DD-PBE0 on HSE06 geometries gives the Si self-interstitial (Si_i) in 4H-carborundum (4H polytype, charge +1, spin 1/2, about C1 symmetry, nucleus: C with 5 Si at 1.86 to 2.04 Å, 2.0 Å from the atom with the most spin) (remark: this charge is never the stable one; probably depends on the cell's size; sensitive to the k-mesh) a ∫(ρ↑ − ρ↓) dV over the atom's Voronoi cell of 0.026 electrons.

DFT (LDA) gives a bilayer of GaSe-type GaInSe2 (Se-Ga-In-Se from the bottom) on SnSe2 sliding from AbC AccA to AbC BaaB stacking (stacking sequence read from the bottom up, capital letters denote anions, lattice-matched by strain) (remark: not checked against measurements) an in-plane lattice parameter a of 3.797 Å, a change in the electrostatic potential jump, upper minus lower vacuum of -118.9 mV, a half the magnitude of the change in 2D out-of-plane polarization on switching of 0.527 pC/m, an E_barrier for interlayer sliding out of AbC AccA stacking of 22.37 meV per unit cell, an activation energy for interlayer sliding per unit area from AbC AccA stacking of 1.792 meV/Å² and a sliding barrier out of AbC BaaB stacking of 15.48 meV per unit cell.

DFT-HSE06 predicts that a substitutional Sc impurity at the Al site paired with a substitutional Li impurity at the Al site (Sc_Al–Li_Al) in 2H-aluminium nitride (charge -1, spin 1/2, about Cs symmetry, nucleus: N with 4 Al at 1.89 to 1.91 Å, 2.89 Å from the atom with the most spin, mean of 2 alike) has an a_iso(¹⁴N) of 3.68 MHz, a dipolar hyperfine coupling T of ¹⁴N (A∥ = A_iso + 2T) of 2.35 MHz, a ¹⁴N nuclear quadrupole coupling constant of -0.14 MHz, an asymmetry parameter η of 0.89, a ∫(ρ↑ − ρ↓) dV over the atom's Voronoi cell of 0.040 electrons and a s-projected spin magnetization within the atom's PAW sphere of 0.002 electrons.

r2SCAN+rVV10 gives the reaction O-VOCl2* + NH3 → O-VOCl(NH2)* + HCl (co-reactant's ligand exchange; following O-H* + VOCl3 → O-VOCl2* + HCl; the grafted V is bonded to one O of the surface) on SiO2(101) surface (α-cristobalite) bearing 4.9 OH/nm² as single silanols (in-plane supercell area 1.63 nm²) a Bader charge of the reacting O atom at the transition state of -1.46 e, a Bader charge of the reacting V atom at the transition state of 2.16 e, a Bader charge of the reacting Cl atom at the transition state of -0.63 e and a Bader charge of the reacting N atom at the transition state of -1.26 e.